Simulation summary

Formula; Space group; System; Functional; Remark; Result
Ti₂PdPt; C2/m, #12; -; mBEEF; -; D(E) averaged from about 0.4 eV below to about 0.4 eV above E_F 0.946 states/eV per atom
Ca₂Pd₄InSb₃; P4̄m2, #115; -; HSE06; -; D(E) averaged from about 0.4 eV below to about 0.4 eV above E_F 0.407 states/eV per atom
SrZnBi₂; I4/mmm, #139; neutral Sr-site vacancy, 32-atom supercell; optB88-vdW; -; D(E) averaged from about 0.4 eV below to about 0.4 eV above E_F 0.329 states/eV per atom
YRuSi; Pnma, #62; -; r²SCAN+rVV10; -; D(E) averaged from about 0.4 eV below to about 0.4 eV above E_F 0.644 states/eV per atom
ordered Sn₀.₁₂₅Si₀.₈₇₅; P2₁/m, #11; Al atom occupying a Sn lattice site, Al doping level: 12.5%; optB88-vdW; -; D(E) averaged from about 0.4 eV below to about 0.4 eV above E_F 0.128 states/eV per atom
ordered W₀.₂Mo₀.₈Rh; P4/mmm, #123; Pd atom occupying a Rh lattice site (site 3 of 3), Pd doping level: 20%; r²SCAN; -; D(E) averaged from about 0.4 eV below to about 0.4 eV above E_F 0.641 states/eV per atom
ZrTiMoCu; F4̄3m, #216; neutral Cu antisite on the Zr site, 32-atom supercell; r²SCAN+rVV10; -; D(E) averaged from about 0.4 eV below to about 0.4 eV above E_F 0.738 states/eV per atom
A15 V3Ge; Pm-3n; Mo substituting for V, 8.33% Mo; HSE06; -; D(E) averaged from about 0.4 eV below to about 0.4 eV above E_F 0.788 states/eV per atom
Ta₇Mo; P4/mmm, #123; Hf atom occupying a Mo lattice site, sublattice concentration 1/4; r²SCAN+SOC; -; D(E) averaged from about 0.4 eV below to about 0.4 eV above E_F 1.195 states/eV per atom
Cu₅Al₁₁; P4mm, #99; Pt atom occupying a Cu lattice site (site 2 of 5), Pt doping level: 20%; LDA; -; D(E) averaged from about 0.4 eV below to about 0.4 eV above E_F 0.349 states/eV per atom
La₅GaAl₂; I4/mcm, #140; Sn atom occupying an Al lattice site, sublattice concentration 1/8; GGA-PBEsol; doubtful: the cells may differ in a second way, such as a distortion that only some of them made, so their differences needn't come from the stated change; D(E) averaged from about 0.4 eV below to about 0.4 eV above E_F 1.021 states/eV per atom
Mn6Co5Pt; Immm; neutral Mn vacancy (next to 7 Co, 6 Mn and 1 Pt), 24-atom cell; GGA-PBEsol; -; "D(E) averaged from about 0.4 eV below to about 0.4 eV above E_F 0.923 states/eV per atom; near-E_F spin polarization 58.88 %; cell spin magnetic moment 43.72 Bohr magnetons; maximum local spin moment 2.889 Bohr magnetons"
Mo₃VS₅Se₃; Pm, #6; neutral Mo-site vacancy (site 1 of 3), 24-atom supercell; TM; -; D(E) averaged from about 0.4 eV below to about 0.4 eV above E_F 0.451 states/eV per atom
Ir; I4/mmm, #139; -; rev-vdW-DF2; -; D(E) averaged from about 0.4 eV below to about 0.4 eV above E_F 0.954 states/eV per atom
Sc₂AsSe; P4/mmm, #123; -; BEEF-vdW; -; D(E) averaged from about 0.4 eV below to about 0.4 eV above E_F 0.431 states/eV per atom
PdZn₈; I4/mmm, #139; Ag atom occupying a Zn lattice site (next to 2 Pd and 10 Zn), sublattice concentration 1/24; TM; -; D(E) averaged from about 0.4 eV below to about 0.4 eV above E_F 0.241 states/eV per atom
enargite-type Cu₃SbS₄; -; -; r²SCAN+rVV10; -; D(E) averaged from about 0.4 eV below to about 0.4 eV above E_F 0.200 states/eV per atom
Nb₃WV₂C₆; Pm, #6; -; r²SCAN; -; D(E) averaged from about 0.4 eV below to about 0.4 eV above E_F 0.431 states/eV per atom
ScNi₃B₂; Imma, #74; neutral Ni-site vacancy (4-fold site), 36-atom supercell; HSE06; -; D(E) averaged from about 0.4 eV below to about 0.4 eV above E_F 0.333 states/eV per atom
C15 TiCo₂; Fd3̄m, #227; Ir atom occupying a Co lattice site, sublattice concentration 1/16; SOGGA; -; D(E) averaged from about 0.4 eV below to about 0.4 eV above E_F 1.385 states/eV per atom
NbW₂MoB₄; Amm2, #38; Ga atom occupying a B lattice site (site 1 of 3), sublattice concentration 1/12; r²SCAN; -; D(E) averaged from about 0.4 eV below to about 0.4 eV above E_F 0.375 states/eV per atom
RhNi₂Al₃; P4/mmm, #123; Li atom occupying a Ni lattice site, sublattice concentration 1/8; HSE06; -; D(E) averaged from about 0.4 eV below to about 0.4 eV above E_F 0.247 states/eV per atom
HfZrMoZn; P4mm; neutral Zn vacancy, 32-atom cell; r²SCAN; -; D(E) averaged from about 0.4 eV below to about 0.4 eV above E_F 0.823 states/eV per atom
SrAgO₂; P4/mmm, #123; neutral H interstitial defect, 32-atom supercell; HSEsol; -; D(E) averaged from about 0.4 eV below to about 0.4 eV above E_F 0.097 states/eV per atom